Calculated properties

compound	symmetry	theory	remark	result	experiment
CsLaSe4	P4/nbm	r2SCAN+rVV10	-	electron density-of-states effective mass 2.0 m0; effective DOS Nc (T = 300 K) 7.1e+19 cm^-3; energy difference between the first and second conduction bands 0.20 eV; hole effective mass 0.62 m0; m*_DOS,h 1.3 m0; valence-band effective DOS at 300 K 3.9e+19 cm^-3	-
Ti2Ni2InBi	I-42d	r2SCAN meta-GGA	-	per-atom electron population of the occupied Ti(3d) states 2.9; VBM-referenced center of mass of the occupied Ti 3d partial DOS -1.53 eV; per-atom electron population of the occupied Ni(3d) states 8.8; VBM-referenced center of mass of the occupied Ni 3d partial DOS -2.16 eV; per-atom electron population of the occupied In(5s) states 1.3; VBM-referenced center of mass of the occupied In 5s partial DOS -5.94 eV	-
Sc6Ge2P3Se	C2/m	r2SCAN meta-GGA	-	CIE L* 69; redness (a*) 2; color parameter b* -2; CIELAB chroma C* 3	-
B2 magnesium monoxide	-	r2SCAN meta-GGA	-	theoretical electronic band gap 3.49 eV	MgO (Fm-3m): band gap 8.0 eV (probably optical gap)
NiAgAu	P4/nmm	r2SCAN meta-GGA	-	per-atom electron population of the occupied Ni(3d) states 8.9; band center ε_3d − EF of occupied Ni states -1.77 eV; per-atom electron population of the occupied Ag(4d) states 9.9; band center ε_4d − EF of occupied Ag states -4.66 eV; per-atom electron population of the occupied Au(5d) states 9.7; band center ε_5d − EF of occupied Au states -4.57 eV	-
LiSrN	P4_2/mmc	r2SCAN meta-GGA	-	elastic shear modulus 29.5 GPa; Young's modulus E 75.7 GPa; lateral contraction ratio ν 0.28; density 3.34 g/cc; incompressibility K 58.2 GPa; universal anisotropy index A^U 0.57	-
Y3Os	Pnma	r2SCAN meta-GGA	-	Y-4d N(EF) per eV per Y atom 0.68; Os-5d N(EF) per eV per Os atom 0.25	-
IrCu2Ga8	C2/m	r2SCAN meta-GGA	-	real dielectric function ε1(633 nm) -8.2; imaginary dielectric function ε2(633 nm) 29	-
CaMnAs2O7	P2_1/c	r2SCAN+U	-	electron density-of-states effective mass 0.47 m0; effective DOS Nc (T = 300 K) 8.2e+18 cm^-3; separation between the lowest conduction band and the next one of the same spin 0.78 eV; m*_DOS,h 23 m0; valence-band effective DOS at 300 K 2.8e+21 cm^-3; energy separation to the next valence band of the same spin 0.00 eV	-
LaYRh4In2	P-6m2	r2SCAN meta-GGA	metallic, and in good metals electrons carry most of the heat	bulk/shear modulus ratio 3.34; longitudinal sound velocity 4.15 km s⁻¹; S-wave velocity VS 1.92 km s⁻¹; average sound velocity 2.16 km s⁻¹; ΘD 237 K; minimum phonon thermal conductivity 0.60 W/m·K	-
SrDy2S4	Pnma	r2SCAN shifted to the HSE06 gap	-	RI at 589 nm (along a) 2.42; real part of the refractive index for E ∥ b at 589 nm 2.48; RI at 589 nm (along c) 2.47	-
BaSrMnO4	I4mm	HSE06 hybrid DFT	-	theoretical direct band gap 2.04 eV	-
Y4Ni2AlGe4	C2/m	r2SCAN meta-GGA	-	E_f -0.84 eV/atom	-
Sc2IrPd	P4/mmm	r2SCAN meta-GGA	-	cell volume per atom 17.2 Å³/atom	-
Cs2TlF6	Fm-3m	r2SCAN meta-GGA	-	net magnetization 0.11 μB/atom	-
MgZnMn4S8	I-4m2	r2SCAN meta-GGA	-	resistivity × MFP, worst axis 58.0 ×10⁻¹⁶ Ω m²	-
elpasolite K2NaScF6	Fm-3m	r2SCAN meta-GGA	-	electron density-of-states effective mass 26 m0; effective DOS Nc (T = 300 K) 3.4e+21 cm^-3; energy difference between the first and second conduction bands 0.00 eV; hole effective mass 5.1 m0; m*_DOS,h 17 m0; valence-band effective DOS at 300 K 1.8e+21 cm^-3	-
C8H6N4OS	P-1	r2SCAN+rVV10	-	E(VB) − E(VB−1) 0.01 eV	-
YTaS4	C2/c	r2SCAN + SOC	-	spin-splitting energy ΔE (VB) 0.00 meV; k-linear spin-splitting coefficient of the valence band 0.00 eV Å; conduction-band spin splitting 0.00 meV; conduction-band spin-splitting coefficient α 0.00 eV Å	-
Ca4PtGe3	Pmm2	r2SCAN meta-GGA	-	per-atom electron population of the occupied Pt(5d) states 9.3; band center ε_5d − EF of occupied Pt states -3.39 eV; per-atom electron population of the occupied Ge(4s) states 1.6; band center ε_4s − EF of occupied Ge states -8.58 eV; per-atom electron population of the occupied Ge(4p) states 3.6; band center ε_4p − EF of occupied Ge states -2.51 eV	-
CaCuGa	Pnma	r2SCAN meta-GGA	-	mean atoms-in-molecules (AIM) basin volume for Ca 14.0 Å^3; mean atoms-in-molecules (AIM) basin volume for Cu 20.9 Å^3; mean atoms-in-molecules (AIM) basin volume for Ga 23.1 Å^3	-
KBaUCl6	P-31c	r2SCAN+U	-	VBM-referenced center of mass of the occupied U 5f partial DOS -0.07 eV; per-atom electron population of the occupied Cl(3p) states 5.6; VBM-referenced center of mass of the occupied Cl 3p partial DOS -4.02 eV	-
Y2PdPt	Pmn2_1	r2SCAN meta-GGA	-	E_f -1.15 eV/atom	-
K3Nd(PO4)2	P2_1/m	r2SCAN meta-GGA	-	elastic constant C46 -1.6 GPa	-
ZnInAlTe2Se2	C2	r2SCAN+rVV10	-	Vzz at the Te nucleus -24.5 ×10²¹ V/m²; quadrupole asymmetry parameter for tellurium 0.72; Vzz at the Se nucleus -17.9 ×10²¹ V/m²; quadrupole asymmetry parameter for selenium 0.32	-
EuGe(BO3)2	R-3	r2SCAN meta-GGA	-	net magnetization 0.00 μB/atom	-
CaLa2Mg3	P4/mmm	r2SCAN meta-GGA	-	mean atoms-in-molecules (AIM) basin volume for Ca 18.4 Å^3; mean atoms-in-molecules (AIM) basin volume for La 33.1 Å^3; mean atoms-in-molecules (AIM) basin volume for Mg 35.0 Å^3	-
Nb5Ir4Ga	P4/mmm	r2SCAN meta-GGA	-	per-atom electron population of the occupied Nb(4d) states 4.2; band center ε_4d − EF of occupied Nb states -2.60 eV; per-atom electron population of the occupied Ir(5d) states 7.9; band center ε_5d − EF of occupied Ir states -3.23 eV; per-atom electron population of the occupied Ga(4s) states 1.0; band center ε_4s − EF of occupied Ga states -6.98 eV	-
ZrRh4Zn3	P4/mmm	r2SCAN meta-GGA	-	interband contribution to ε2 at 3 eV 18; interband contribution to ε2 at 5 eV 9.1	-
CaRh4P3	P4/mmm	r2SCAN meta-GGA	-	Fermi-level density of states 0.35 per eV per atom	-
MnNi3	Pmmn	r2SCAN meta-GGA	-	plasma frequency ωp 5.16 eV; r.m.s. Fermi speed 3.98 ×10⁵ m/s; ρ0λ product 9.86 ×10⁻¹⁶ Ω m²; minimum plasma frequency 4.99 eV; maximum plasma frequency 5.37 eV; electrical resistivity times electron mean free path (ρ·λ) for transport along the best axis 8.93 ×10⁻¹⁶ Ω m²	-
V11CrB8	P2/m	r2SCAN meta-GGA	-	nearest-neighbour spacing d(B–B) 1.79 Å; closest V–B contact distance 2.25 Å; closest Cr–B contact distance 2.28 Å	-